DFT results

Task: estimate the r²SCAN on HSE06 geometries result for a boron–titanium defect pair (B_Mg–Ti_Mg) in rock-salt magnesia (charge 0, spin 3/2, about C1 symmetry, nucleus: Mg with 6 O at 2.02 to 2.12 Å and 1 B at 2.53 Å, 4.26 Å from the atom with the most spin) (remark: a state with opposed spins is lower; the ground state is unsure).
Answer: magnesium-25 quadrupole coupling constant eQV_zz/h -3.71 MHz and net spin within the atom's Voronoi cell 0.006 electrons